First-principles data

## pristine (0001) facet of β-phase Si₃N₄, surface Si atom (bonded to 3 N, and to C of the adsorbate; 0.2 Å below the adsorbate-free surface's top heavy atom; one of 2 alike) beside reacted Pt(MeCp)Me3 (split into C9H15Pt (on N and Si) and H (on N)), coverage = 0.67/nm2
r²SCAN+rVV10 results
remark: the surface is metastable, as it has a lower form; other products may be lower
shortest Si–N bond: 1.71 angstrom
d_max(Si–N): 1.79 angstrom
silicon–carbon bond distance to the adsorbate: 1.85 angstrom